Simulation summary

crystal & space group & system & measured & theory & remark & formation energy [eV] \\
\hline
hexagonal Sn3Si3N8 & P-6, hexagonal & neutral N vacancy (next to 2 Si), pure-element reservoirs, 28-atom supercell & - & DFT (PBEsol) & doubtful: the cell's symmetry or starting geometry may have kept it from a lower structure & 3.03 \\
CoCl2 & - & neutral Co-on-Cl antisite in a sheet, 36-atom cell, Cl-rich & - & DFT (PBE) & - & 5.41 \\
rock-salt ZrN & Fm-3m, cubic & neutral Zr vacancy, supercell size: 32 atoms, chemical potential limit: N-rich & - & vdW-DF-cx & doubtful: it includes the strain energy of another functional's geometry & -0.26 \\
AlB2-type MgB2 & P6/mmm, hexagonal & neutral O interstitial, supercell size: 24 atoms, chemical potential limit: B-rich & - & DFT-LDA & - & -2.30 \\
orthorhombic SnSi2Ge3 & Imm2, orthorhombic & neutral Ge vacancy (next to 2 Ge and 2 Si), pure-element reservoirs, 30-atom supercell & - & DFT (r2SCAN) & doubtful: it includes the strain energy of another functional's geometry & 3.54 \\
tetragonal Al2Ga2PSb3 & P-4m2, tetragonal & neutral Sb vacancy (next to 2 Al and 2 Ga), pure-element reservoirs, 32-atom supercell & - & DFT (PBE) & doubtful: it includes the strain energy of another functional's geometry & 2.71 \\
rhombohedral ZnCaPI & R3m, rhombohedral & neutral Zn vacancy, pure-element reservoirs, 28-atom supercell & - & DFT-LDA & doubtful: it includes the strain energy of another functional's geometry & 2.68 \\
Ti2La2O7 pyrochlore & - & neutral Ti vacancy, pure-element reservoirs, 44-atom supercell & - & DFT (r2SCAN) & - & 16.69 \\
tetragonal SnTi2N3Br & P4/mmm, tetragonal & neutral N vacancy (6-fold site), pure-element reservoirs, 28-atom supercell & - & PET-MAD-S 1.6 (machine-learned potential) & - & 1.87 \\
cubic ZnNi4Zr & F-43m, cubic & neutral Ni vacancy, pure-element reservoirs, 24-atom supercell & - & DFT (PBEsol) & - & 1.65 \\
Na2NbSbO6 & R3 & neutral O vacancy (3-fold site), 40-atom cell, from the pure elements & - & DFT (r2SCAN) & doubtful: it includes the strain energy of another functional's geometry & 4.15 \\
quaternary Heusler CoFeVSi & - & neutral Co-on-vanadium antisite, pure-element reservoirs, 32-atom supercell & - & PW91 & doubtful: it includes the strain energy of another functional's geometry & 0.84 \\
monoclinic SnSi3Ge4 & Cm, monoclinic & neutral Ge vacancy (site 8 of 8), pure-element reservoirs, 48-atom supercell & - & PET-OMat-S (machine-learned potential) & - & 0.02 \\
CuPt-ordered GaInAs2 & - & neutral As vacancy (next to 1 Ga and 3 In), pure-element reservoirs, 28-atom supercell & - & PET-OMAD-S (machine-learned potential) & - & 1.68 \\
rhombohedral AlInSc2N4 & R-3m, rhombohedral & neutral Sc-on-In antisite, pure-element reservoirs, 32-atom supercell & - & DFT (PBEsol) & - & -4.66 \\
tetragonal BiLi4Ag2Sb & P4/nmm, tetragonal & neutral Bi-on-Sb antisite, pure-element reservoirs, 32-atom supercell & - & PBE+D3(BJ) & doubtful: it includes the strain energy of another functional's geometry & 0.33 \\
cubic Au & Im-3m, cubic & neutral vacancy, pure-element reservoirs, 32-atom supercell & Au (Fm-3m): vacancy formation energy = 1 eV (approximate value) & r2SCAN+D4 & doubtful: it includes the strain energy of another functional's geometry & 0.77 \\
NbWCN & Pmm2 & neutral W vacancy, 32-atom cell, from the pure elements & - & SevenNet-l3i5 (machine-learned potential) & - & 2.51 \\
ZnO & - & neutral O self-interstitial, supercell size: 36 atoms, chemical potential limit: Zn-rich & - & PET-OMat-S+D3(BJ) (machine-learned potential) & - & 4.74 \\
orthorhombic Zr2CN & Pmmm, orthorhombic & neutral N self-interstitial, 32-atom supercell under +3% (100) biaxial strain ({110} of the parent cubic lattice), pure-element chemical potentials & - & PET-OMAD-S (machine-learned potential) & - & 1.64 \\
rhombohedral GeSi4 & R3m, rhombohedral & neutral Si self-interstitial, supercell size: 30 atoms, chemical potential limit: Ge-rich & - & DFT (PBEsol) & doubtful & 3.21 \\
trigonal Ti2ZrC3 & P-3m1, trigonal & neutral C vacancy (next to 6 Ti), pure-element reservoirs, 24-atom supercell & - & DFT (PBE) & - & 0.90 \\
Cd3SSeTe & P3m1 & neutral Se interstitial, 24-atom cell, from the pure elements & - & DFT (PBE) & - & 1.30 \\
tetragonal ZnHgMg2O4 & P4/mmm, tetragonal & neutral O vacancy (next to 2 Hg and 4 Mg), pure-element reservoirs, 32-atom supercell & - & MACE-MPA-0 (machine-learned potential) & - & 2.14 \\
tetragonal Mg2TeS & P-4m2, tetragonal & neutral Te vacancy, pure-element reservoirs, 32-atom supercell & - & PET-MAD-S 1.6 (machine-learned potential) & - & 3.98 \\
orthorhombic MgLiN & Pnma, orthorhombic & neutral Mg-on-Li antisite, pure-element reservoirs, 24-atom supercell & - & DFT (r2SCAN) & doubtful: it includes the strain energy of another functional's geometry & 2.11 \\
cubic FeAl3Co4 & Im-3m, cubic & neutral Co vacancy, pure-element reservoirs, 32-atom supercell & - & DFT (PBE) & - & 1.37 \\
trigonal InCuSe2 & P3m1, trigonal & neutral Se vacancy (next to 1 Cu and 3 In), pure-element reservoirs, 36-atom supercell & - & PET-OMat-S (machine-learned potential) & - & 1.64 \\
hexagonal TaN & P-6m2, hexagonal & neutral B interstitial, in-plane strain: -2.4% biaxial, plane: (0001), cell size: 36 atoms, μ_N at the N-rich limit & - & DFT (PBEsol) & - & 6.08 \\
2H-WSe2 & P63/mmc, hexagonal & neutral H interstitial, supercell size: 24 atoms, chemical potential limit: Se-rich & - & AM05 & doubtful: it includes the strain energy of another functional's geometry & 1.14 \\
trigonal WTaS2Se2 & P3m1, trigonal & neutral F interstitial, pure-element reservoirs, 24-atom supercell & - & DFT (r2SCAN) & doubtful: it includes the strain energy of another functional's geometry & -0.96 \\
CuPt-ordered GaInSb2 & R3m, rhombohedral & neutral Sb-on-Ga antisite, pure-element reservoirs, 28-atom supercell & - & WC & doubtful: it includes the strain energy of another functional's geometry & 1.52 \\